Computed values

With HSE, we obtain for Ag2ZnPbSe4 (I-42m) (at 3 GPa) a lowest optical-branch frequency at the BZ center (negative for an imaginary mode) of 27.76 cm-1. Calculations on BeZnTe2 (R3m) with HSE yield an average volume per atom of 26 Å³/atom. With DFT-LDA, we obtain for CsSnF2Br (Cm) (under uniaxial strain of +1.5% in the [010] direction, other dimensions fixed) a calculated min. direct gap of 2.890 eV. Calculations on Ti3TaSe6Te2 (P2/m) (using the Hf3TaSe6Te2 cell parameters) with rev-vdW-DF2 yield a mean density of states in a window of roughly ±0.4 eV centred on EF of 0.607 states/eV per atom.